- Ba$_2$TiNbS$_6$ (space group P$\bar{3}$m1, No. 164): rev-vdW-DF2 (remark: doubtful: it includes the strain energy of another functional's geometry) mixing enthalpy with respect to P63/mmc BaTiS$_3$ and P63/mmc BaNbS$_3$ -20.69 meV atom⁻¹